Calculated properties

Crystal; Symmetry; Functional; Structural energy difference relative to the Pnma form [meV/atom]
alpha-calcium orthosilicate; #164; rigid-ion Morse (force field); 75.66